First-principles data

[HSE06 on r2SCAN geometries] amorphous InGaO_x (In/Ga = 2/1), In atom (bonded to 6 O; 3.63 Å from the defect) at interstitial H (charge -1; as H on metal; nearest metals In at 1.9 Å, In at 1.9 Å, In at 2.8 Å, In at 3.0 Å and In at 3.3 Å) (remark: such values missed their lab check, which had only other elements; a learned potential made the glass; usually not the lowest form at this charge; includes a lasting rearrangement of the glass): indium-115 quadrupolar coupling C_Q = -172 MHz
[PBEsol ΔSCF on r2SCAN+rVV10 geometries] bare Ir(111), C atom (in C2H6N; bonded to 3 H and N; one of 2 alike) of the adsorbed product of the step Hf(NMe2)4 → Hf(NMe2)3* + NMe2*, coverage 0.98 per nm² (remark: its lab check passed, but had no case like this; the product may have lower forms): binding energy Eb of the carbon 1s level with respect to the Fermi energy after calibration to one experimental line = 285.06 eV
[r2SCAN] amorphous InZnO_x (In/Zn = 1/1), In atom (bonded to 5 O at 2.04 to 2.32 Å), quenched structure 1, no defects (remark: such values missed their lab check, which had only other elements; a learned potential made the glass): indium-115 quadrupolar coupling C_Q = -210 MHz, ηQ = 0.67
[r2SCAN] wurtzite GaN co-doped with Ca (8.33% of cation sites) and Ti (8.33% of cation sites), (0001) film, εxx = εyy = -2%, single SQS cell (Ga40Ca4Ti4N48) (remark: not checked against measurements): longitudinal sound velocity v33^D = 7.77 km/s
[r2SCAN] As substituting for Si at the Σ5 (210)[001] symmetric tilt grain boundary in diamond-cubic Si, substituting for Si 0.8 Å from the boundary plane, charge 0, one solute atom per 0.99 nm² (remark: not checked against measurements; a carrier is delocalized, so it depends on the cell's size): energy change on moving the solute from a substitutional site in bulk Si to the segregation site = -0.11 eV
[rev-vdW-DF2] surface-bound OH on the mixed Hf/N-terminated (100) plane of HfN, surface cell area 1.03 nm² (remark: the surface itself rearranges; lies above a mixture of thinner and denser layers in rev-vdW-DF2; the program warned about an electronic state): Φ at 10.7 adsorbates per nm² = 4.26 eV, average QTAIM (Bader) charge per adsorbate at 10.7 nm⁻² = -0.63 e
[r2SCAN+rVV10 with spin–orbit coupling] single O adatom on a freestanding 1T-ZrS2 monolayer (remark: the same atoms are lower as another defect; an unsure charge correction; such values missed their lab check): (2+/+) defect level above the top of the valence band = -0.46 eV, (2+/+) defect level below the bottom of the conduction band = 1.96 eV, vacuum-aligned ε(+2/+1) = -7.22 eV
[PBEsol (partly with r2SCAN force constants) + T-matrix and Boltzmann transport] wurtzite ZnO, Ge_{Zn} center, defects of charge +2 at 1 × 10²⁰ cm⁻³, no scattering by free electrons or holes (remark: the same calculation in r2SCAN missed its lab check on dopants that give free carriers; the defect's scattering is probably a little low; the longest shear waves are probably too slow): mean phonon-defect scattering rate at 0.5 THz (force-constant perturbation only) = 0.015 ns⁻¹, mean phonon-defect scattering rate at 1 THz (force-constant perturbation only) = 0.26 ns⁻¹
[ωB97M-V//ωB97X-D3(BJ)] gaseous SbH2(NEtMe), name: (ethylmethylamido)dihydridoantimony (remark: not checked against measurements; the ion is at best metastable): adiabatic IP = 7.49 eV, adiabatic electron affinity (AEA) = -0.25 eV, vertical detachment energy (VDE) of the anion = 1.06 eV
[r2SCAN-D4//ωB97X-D3(BJ)] gas-phase ion-pair formation e⁻ + Mo(C4H6)(CO)2 → Mo(CO)2⁻ + 1,3-C4H6⁺ + e⁻, ligand: butadiene (remark: not checked against measurements): thermodynamic energy threshold E_thr at 0 K = 10.23 eV
[RPBE] HI adsorbate on the clean (111) surface of copper, coverage 1.14 per nm², reacted: split into I (on Cu) and H (on Cu), 1 I-H bond opened (remark: the same calculation in r2SCAN+rVV10 missed its lab check; other products may be lower): E_ads for reactive adsorption from the gas phase (negative if exothermic) = -1.38 eV
[r2SCAN] 4H-SiC in P6_3mc, #186, Si_{C} center, 4H polytype, charge 0, C3v symmetry, local vibrational mode: the 2nd highest of 2, 2-fold degenerate, in a phonon gap: fraction of the mode's kinetic energy localized on the defect's Si atom = 0.44, modal kinetic energy fraction (one Si at 2.15 Å from the defect Si) = 0.15, fractional contribution to the mode's kinetic energy from one Si neighbor 2.14 Å from the defect Si (top contributor of 2 such neighbors) = 0.14, E_kin(atom)/E_kin(mode) for Si at 2.14 Å from the defect Si (smaller ratio of 2 such atoms) = 0.11